Calculated properties

crystal; space group; method; result
barium strontium tungsten oxide (Ba2SrWO6); C2/m; DD-r²SCANH with spin-orbit coupling; theoretical band gap Eg 5.3 eV
CsLi5Se3; P4/nmm; DFT-PBE; mean atomic volume 22 Å3/atom